diamond-cubic Ge [Fd-3m], Al on Ge's site next to S on Ge's site, at the measured lattice, charge 0, spin 1/2, about C3v symmetry, nucleus: S with 1 Al at 2.41 Å and 3 Ge at 2.51 to 2.52 Å, part of the defect, 2.51 Å from the atom with the most spin / r2SCAN on HSE06 geometries (remark: the cell is far too small for this state; sensitive to the k-mesh) / quadrupole coupling eQVzz/h of ³³S: 8.76 MHz / net spin on the atom (in its Voronoi cell): 0.056 electrons
wurtzite AlN [P63mc], S on N's site, charge 0, spin 1/2, about Cs symmetry, nucleus: S with 4 Al at 2.21 to 2.31 Å, part of the defect, 2.31 Å from the atom with the most spin / PBEsol on HSE06 geometries / quadrupole coupling eQVzz/h of ³³S: 1.21 MHz / net spin on the atom (in its Voronoi cell): 0.001 electrons
GaN, complex formed by a vacancy on the gallium sublattice and sulfur at the nitrogen position (V_Ga–S_N), charge 0, spin 1, about C1 symmetry, nucleus: S with 3 Ga at 2.25 to 2.29 Å, part of the defect, 3.07 Å from the atom with the most spin / r2SCAN on HSE06 geometries / quadrupole coupling eQVzz/h of ³³S: 4.37 MHz / net spin on the atom (in its Voronoi cell): 0.057 electrons
m-HfO₂, complex formed by sulfur at the oxygen position and lutetium at the hafnium position (S_O–Lu_Hf), charge 0, spin 1/2, on the O site with 3 Hf at a mean 2.08 Å, about C1 symmetry, nucleus: S with 2 O at 2.35 to 2.57 Å, 3 Hf at 2.44 to 2.76 Å and 1 Lu at 2.89 Å, part of the defect and with the most spin / DD-PBE0 on HSE06 geometries (remark: this charge is never the stable one) / quadrupole coupling eQVzz/h of ³³S: -31.4 MHz / net spin on the atom (in its Voronoi cell): 0.556 electrons
zinc-blende GaP [F-43m], N on P's site next to S on P's site, charge 0, spin 1/2, about Cs symmetry, nucleus: S with 4 Ga at 2.40 to 2.59 Å, part of the defect, 2.59 Å from the atom with the most spin / HSE06 hybrid DFT (remark: this charge is never the stable one) / quadrupole coupling eQVzz/h of ³³S: 6.01 MHz / field-gradient asymmetry η: 0.21 / net spin on the atom (in its Voronoi cell): 0.058 electrons / net s spin on the atom (in its PAW sphere): 0.016 electrons / net p spin on the atom (in its PAW sphere): 0.011 electrons / net d spin on the atom (in its PAW sphere): 0.005 electrons
α-quartz SiO2 [P3221], S on O's site next to S on O's site, charge +1, spin 1/2, about C2 symmetry, nucleus: S with 2 Si at 2.13 to 2.15 Å, part of the defect and with the most spin, mean of 2 alike / HSE06 hybrid DFT / quadrupole coupling eQVzz/h of ³³S: 15.2 MHz / field-gradient asymmetry η: 0.65 / net spin on the atom (in its Voronoi cell): 0.441 electrons / net s spin on the atom (in its PAW sphere): 0.019 electrons / net p spin on the atom (in its PAW sphere): 0.285 electrons / net d spin on the atom (in its PAW sphere): 0.003 electrons
m-ZrO₂, sulfur at the oxygen position (S_O), charge +3, spin 1/2, on the O site with 3 Zr at a mean 2.09 Å, about C1 symmetry, nucleus: S with 1 O at 1.64 Å and 4 Zr at 2.52 to 3.09 Å, part of the defect and with the most spin / HSE06 hybrid DFT (remark: this charge is never the stable one; the sign means little, as η is near 1) / quadrupole coupling eQVzz/h of ³³S: 45.3 MHz / field-gradient asymmetry η: 0.95